Simulation summary

We ran HSE06-D3(BJ)//r²SCAN+rVV10 on the reaction Y* + F* + CH4(g) → Y(CH3)* + HF(g) at the added Y atom (originally bonded to 6 F) on YF3 (010) with one YF3 unit added (in-plane supercell area: 1.66 nm2) (remark: not checked against measurements) and found that its energy of reaction for ligand uptake is 2.66 eV.
When the reaction Zr* + F* + SiH4(g) → ZrH* + SiH3F(g) at a top Zr atom (originally bonded to 6 F; already out on the surface, 6.4 Å from its lattice site) on fluorinated monoclinic ZrO2(-111), with 18.0 F per nm² (in a rebuilt form of the surface, 1.33 nm² cell) is calculated with HSE06-D3(BJ)//r²SCAN+rVV10 (remark: not checked against measurements; includes a rearrangement of the surface; the surface has many rebuilt forms, and lower ones may exist; the surface is metastable, as it has a lower form), the energy of reaction for ligand uptake is 1.05 eV.
When the reaction Zr* + F* + Hacnac(g) → Zr(acnac)* + HF(g) (acnac = 4-iminopent-2-en-2-olate) at the added Zr atom (originally bonded to 6 F) on β-ZrF4(100) with one extra ZrF4 unit (in-plane supercell area: 1.54 nm2) is calculated with rev-vdW-DF2//r²SCAN+rVV10 (remark: not checked against measurements), the energy of reaction for ligand uptake is -0.63 eV.
We ran r²SCAN+rVV10 on the reaction Si* + F* + SiBr4(g) → SiBr* + SiFBr3(g) at a top Si atom (originally bonded to 3 N and 1 F) on β-Si3N4(0001) with 6.0 F and 6.0 NH per nm² (1.50 nm² cell) (remark: not checked against measurements) and found that its energy of reaction for ligand uptake is 0.19 eV.
We ran RPBE//r²SCAN+rVV10 on the reaction Hf(C2H5)* + F* + C2H6(g) → Hf(C2H5)2* + HF(g) at a top Hf atom (originally bonded to 6 F) on amorphous HfOF2 (1.39 nm² cell) (remark: not checked against measurements; a state may be metastable; one site of one small amorphous model) and found that its energy of reaction for ligand uptake is 3.21 eV.
We ran r²SCAN+rVV10 on the reaction In* + CH3SH(g) → In(SCH3)* + H* (on O) at a top In atom (originally bonded to 5 O) on clean In2O3(111) slab with the bixbyite structure (in-plane supercell area: 1.78 nm2) (remark: not checked against measurements; a state may be metastable) and found that its energy of reaction for ligand uptake is -1.55 eV.
When the reaction Ni* + THF(g) → Ni(THF)* at the added Ni atom (originally bonded to 4 Cl) on NiCl2 (10-14) with one NiCl2 unit added (in-plane supercell area: 1.44 nm2) is calculated with ωB97M-V//r²SCAN+rVV10 (remark: not checked against measurements), the energy of reaction for ligand uptake is -1.52 eV.
We ran HSE06-D3(BJ)//r²SCAN+rVV10 on the reaction La* + en(g) → La(en)* (en = ethylenediamine) at a top La atom (originally bonded to 8 Cl) on LaCl3(10-10) (1.96 nm² cell) (remark: not checked against measurements) and found that its energy of reaction for ligand uptake is -1.97 eV.